DFT results

When the recoil ejection of SiO from the surface of Si0.5Ge0.5(100)-(2×1), with one H on each dimer atom, then modified (added O: 6.5 per nm²) (kick along the outward normal to the group SiO as a whole with ligands that it shared with its neighbours, which has 2 Si-Si, 1 Si-Ge and 1 O-Si bonds to the surface and whose Si lies 3.56 Å below the highest atom, 1.22 nm² cell at 0 K) is calculated with r2SCAN, the mean silicon-silicon bond length to the surface before the kick is 2.34 angstrom, the silicon–germanium bond length to the surface before the kick is 2.40 angstrom, the oxygen–silicon bond length to the surface before the kick is 1.64 angstrom, the Si-O bond length within the group before the kick is 1.65 angstrom and the net Bader charge on the group before the kick is -0.72 e.